First-principles data

r²SCAN+SOC gives LaReIn5 (space group P4/mmm) a density of states within about 0.2 eV of the Fermi energy of 0.473 states/eV per atom.
GGA-PBEsol predicts that LaZr (space group Pm-3m, No. 221) (remark: doubtful) has a density of states within about 0.2 eV of the Fermi energy of 1.427 states/eV per atom and an average vF of 3.196 10⁵ m/s.
GGA-PBEsol predicts that Fe3AlSn2 (space group P6/mmm, No. 191) has a density of states within about 0.2 eV of the Fermi energy of 0.554 states/eV per atom, a DOS spin polarization near EF of -51.95 %, a polycrystalline shear modulus in the Voigt-Reuss-Hill approximation of 68.88 GPa, a VRH-averaged elastic modulus E of 176.0 GPa, a single-crystal elastic constant C11 of 239.8 GPa and a single-crystal elastic constant C12 of 116.2 GPa.
r²SCAN-L predicts that RuIrCu2Al2 (space group Fmm2) has a density of states within about 0.2 eV of the Fermi energy of 0.510 states/eV per atom.
GGA-PBEsol predicts that hexagonal close-packed W has a density of states within about 0.2 eV of the Fermi energy of 0.999 states/eV per atom, an average vF of 5.234 10⁵ m/s and an energy relative to the Pm-3n phase of 414.9 meV/atom.
WC gives Re5In (space group Cmmm) a density of states within about 0.2 eV of the Fermi energy of 0.991 states/eV per atom.
LDA gives CaPdF5 (space group Immm, No. 71) a density of states within about 0.2 eV of the Fermi energy of 0.242 states/eV per atom.
LDA gives HfIrNiSi2 (space group Cccm, No. 66) a density of states within about 0.2 eV of the Fermi energy of 0.415 states/eV per atom.
optPBE-vdW predicts that TaW3Ir2 (space group Cmmm, No. 65) (lattice parameters set to TaW3Cu2 values) has a density of states within about 0.2 eV of the Fermi energy of 0.677 states/eV per atom.
HSE predicts that θ-Al2Cu (under biaxial strain of +2.4% in the (100) plane) has a density of states within about 0.2 eV of the Fermi energy of 0.311 states/eV per atom, an E_strain of 8.694 meV/atom and an average in-plane normal stress (+ tensile, − compressive) of 2.863 GPa.
GGA-PBEsol predicts that CrRhPd6 (space group P4/mmm, No. 123) (remark: not the ground state; doubtful) has a density of states within about 0.2 eV of the Fermi energy of 1.484 states/eV per atom, a DOS spin polarization near EF of 31.87 %, a polycrystalline shear modulus in the Voigt-Reuss-Hill approximation of 78.22 GPa, a VRH-averaged elastic modulus E of 207.7 GPa, a single-crystal elastic constant C11 of 338.6 GPa and a single-crystal elastic constant C12 of 101.7 GPa.
r²SCAN+SOC gives V7Cu (space group Im-3m, No. 229) a density of states within about 0.2 eV of the Fermi energy of 1.300 states/eV per atom.
AM05 gives Pb4Ge3Sn (space group Cmm2) (+2% biaxial strain in the (100) plane) a density of states within about 0.2 eV of the Fermi energy of 0.301 states/eV per atom.
rMS-RPBEl gives TiTa2Mo (space group Immm) a density of states within about 0.2 eV of the Fermi energy of 1.108 states/eV per atom and an average vF of 3.991 10⁵ m/s.
optB88-vdW predicts that ZnPbTe2 (space group P4/mmm, No. 123) has a density of states within about 0.2 eV of the Fermi energy of 0.311 states/eV per atom, an average vF of 4.869 10⁵ m/s, a polycrystalline shear modulus in the Voigt-Reuss-Hill approximation of 22.66 GPa, a VRH-averaged elastic modulus E of 58.59 GPa, a single-crystal elastic constant C11 of 79.23 GPa and a single-crystal elastic constant C12 of 47.44 GPa.
PBEsol+SOC gives Pd4In (space group Imma) a density of states within about 0.2 eV of the Fermi energy of 0.760 states/eV per atom.
GGA-PBEsol gives Cu2SnSiP4 (space group I-4, No. 82) a density of states within about 0.2 eV of the Fermi energy of 0.484 states/eV per atom.
r²SCAN gives Ta3Ti2W3 (space group Immm, No. 71) (uniaxial strain ∥ [001]: +1.6%, transverse dimensions constant) a density of states within about 0.2 eV of the Fermi energy of 0.976 states/eV per atom, an E_strain of 3.765 meV/atom and a uniaxial normal stress (compression negative) of 4.427 GPa.
GGA-PBEsol gives Ti3TaC2N2 (space group R-3m, No. 166) a density of states within about 0.2 eV of the Fermi energy of 0.348 states/eV per atom.
AM05 predicts that In4NPBi2 (space group P3m1) has a density of states within about 0.2 eV of the Fermi energy of 0.403 states/eV per atom.
HISS gives CoPtNi2Si4 (space group I4mm) (-1.2% biaxial strain in the (001) plane) a density of states within about 0.2 eV of the Fermi energy of 0.170 states/eV per atom, an E_strain of 3.824 meV/atom and an average in-plane normal stress (+ tensile, − compressive) of -4.433 GPa.
r²SCAN predicts that Co2Pt4AuCu (space group P4mm, No. 99) (under biaxial strain of -1.5% in the (110) plane) has a density of states within about 0.2 eV of the Fermi energy of 0.714 states/eV per atom, a DOS spin polarization near EF of -51.71 %, a maximum atom-resolved spin moment of 2.243 Bohr magnetons, an E_strain of 4.039 meV/atom and an average in-plane normal stress (+ tensile, − compressive) of -3.236 GPa.
LAK gives TiS (space group P-6m2, No. 187) (P = 16 GPa) a density of states within about 0.2 eV of the Fermi energy of 0.132 states/eV per atom.
HSE predicts that TiCoSi (space group P-62m) has a density of states within about 0.2 eV of the Fermi energy of 0.319 states/eV per atom.
GGA-PBEsol predicts that Sc4AsS4 (space group C2/m, No. 12) (uniaxial strain ∥ [100]: +4.5%, transverse dimensions constant) has a density of states within about 0.2 eV of the Fermi energy of 0.274 states/eV per atom, an E_strain of 14.10 meV/atom and a uniaxial normal stress (compression negative) of 4.926 GPa.
r²SCAN+SOC predicts that Ru5CoNi2 (space group I4/mmm, No. 139) has a density of states within about 0.2 eV of the Fermi energy of 1.074 states/eV per atom, a maximum atom-resolved spin moment of 1.723 Bohr magnetons and a largest magnitude of the atomic orbital moment μL of 0.071 Bohr magnetons.
LDA gives InAl2NSb2 (space group Cm, No. 8) a density of states within about 0.2 eV of the Fermi energy of 0.215 states/eV per atom.
r²SCAN predicts that TiTaGaC (space group P-3m1, No. 164) (lattice parameters set to HfTaGaC values) has a density of states within about 0.2 eV of the Fermi energy of 0.321 states/eV per atom.
HISS gives Ti5Mo4Ni (space group P4/mmm, No. 123) a density of states within about 0.2 eV of the Fermi energy of 0.990 states/eV per atom.
optB86b-vdW gives Pd3In (space group Fm-3m, No. 225) a density of states within about 0.2 eV of the Fermi energy of 0.405 states/eV per atom and an average vF of 6.629 10⁵ m/s.
GGA-PBEsol gives Pt3CuAl2 (space group P3m1, No. 156) (lattice parameters set to Ni3CuAl2 values) a density of states within about 0.2 eV of the Fermi energy of 0.444 states/eV per atom, a polycrystalline shear modulus in the Voigt-Reuss-Hill approximation of 144.7 GPa, a VRH-averaged elastic modulus E of 393.2 GPa, a single-crystal elastic constant C11 of 688.9 GPa, a single-crystal elastic constant C12 of 361.4 GPa and a single-crystal elastic constant C13 of 339.5 GPa.
HLE17 gives V3Cr2 (space group I4/mmm, No. 139) a density of states within about 0.2 eV of the Fermi energy of 1.049 states/eV per atom.